monoclinic Au5Zn2 in C2/c, No. 15
functional: r2SCAN
interband ε_2 at 0.5 eV: 107
interband ε_2 at 0.75 eV: 72
interband ε_2 at 1 eV: 50
interband ε_2 at 1.25 eV: 33
interband ε_2 at 1.5 eV: 19
interband ε_2 at 2 eV: 7.0

Ca3Pt2 in P-3m1
functional: r2SCAN
interband ε_2 at 0.5 eV: 27
interband ε_2 at 0.75 eV: 32
interband ε_2 at 1 eV: 41
interband ε_2 at 1.25 eV: 29
interband ε_2 at 1.5 eV: 17
interband ε_2 at 2 eV: 6.8

orthorhombic Ba2Sn3 in Cmce, No. 64
functional: r2SCAN
interband ε_2 at 0.5 eV: 44
interband ε_2 at 0.75 eV: 27
interband ε_2 at 1 eV: 18
interband ε_2 at 1.25 eV: 14
interband ε_2 at 1.5 eV: 16
interband ε_2 at 2 eV: 17

Sm4Pd10In21 in C2/m
functional: r2SCAN
interband ε_2 at 0.5 eV: 79
interband ε_2 at 0.75 eV: 52
interband ε_2 at 1 eV: 39
interband ε_2 at 1.25 eV: 32
interband ε_2 at 1.5 eV: 28
interband ε_2 at 2 eV: 24

orthorhombic LaNiIn2 in Cmcm, No. 63
functional: r2SCAN
interband ε_2 at 3 eV: 12
interband ε_2 at 5 eV: 7.1

tetragonal Ca4YTe5 in I4/mmm, No. 139
functional: r²SCAN+rVV10
interband ε_2 at 0.5 eV: 0.71
interband ε_2 at 0.75 eV: 12
interband ε_2 at 1 eV: 2.6
interband ε_2 at 1.25 eV: 1.5
interband ε_2 at 1.5 eV: 0.70
interband ε_2 at 2 eV: 0.27

cubic TiTaFeIr in F-43m, No. 216
functional: r2SCAN
interband ε_2 at 3 eV: 19
interband ε_2 at 5 eV: 14

hexagonal Zr6RuBi2 in P-62m, No. 189
functional: r2SCAN
interband ε_2 at 0.5 eV: 63
interband ε_2 at 0.75 eV: 41
interband ε_2 at 1 eV: 32
interband ε_2 at 1.25 eV: 30
interband ε_2 at 1.5 eV: 25
interband ε_2 at 2 eV: 21

La3NiPd in P21/m
functional: r2SCAN
interband ε_2 at 0.5 eV: 92
interband ε_2 at 0.75 eV: 59
interband ε_2 at 1 eV: 44
interband ε_2 at 1.25 eV: 36
interband ε_2 at 1.5 eV: 28
interband ε_2 at 2 eV: 18

CaCu5In in R-3m
functional: r2SCAN
interband ε_2 at 3 eV: 9.3
interband ε_2 at 5 eV: 4.4

YIrPtSi2 in P4/nmm
functional: r2SCAN
interband ε_2 at 3 eV: 12
interband ε_2 at 5 eV: 9.1

monoclinic CaYIn2Te4 in P2/m, No. 10
functional: r²SCAN+rVV10
interband ε_2 at 0.5 eV: 5.9
interband ε_2 at 0.75 eV: 3.8
interband ε_2 at 1 eV: 1.8
interband ε_2 at 1.25 eV: 2.7
interband ε_2 at 1.5 eV: 6.4
interband ε_2 at 2 eV: 5.4

Hf3Rh4 in R-3
functional: r2SCAN
interband ε_2 at 0.5 eV: 72
interband ε_2 at 0.75 eV: 51
interband ε_2 at 1 eV: 35
interband ε_2 at 1.25 eV: 27
interband ε_2 at 1.5 eV: 27
interband ε_2 at 2 eV: 19

tetragonal Hf2MoRu in P4/mmm, No. 123
functional: r2SCAN
interband ε_2 at 0.5 eV: 82
interband ε_2 at 0.75 eV: 33
interband ε_2 at 1 eV: 16
interband ε_2 at 1.25 eV: 16
interband ε_2 at 1.5 eV: 17
interband ε_2 at 2 eV: 19

W2AlB in P63/mmc
functional: r2SCAN
interband ε_2 at 0.5 eV: 30
interband ε_2 at 0.75 eV: 27
interband ε_2 at 1 eV: 15
interband ε_2 at 1.25 eV: 10
interband ε_2 at 1.5 eV: 10
interband ε_2 at 2 eV: 14

tetragonal YRh2PtB in P4/mmm, No. 123
functional: r2SCAN
interband ε_2 at 3 eV: 14
interband ε_2 at 5 eV: 9.1